DFT-HSE06 gives Ru on Ge's site in zinc-blende GeSi (F-43m) (remark: unreliable, as a larger cell changes the relaxation energy greatly) a mean phonon energy ħω for hole capture at q = -1 of 31 meV.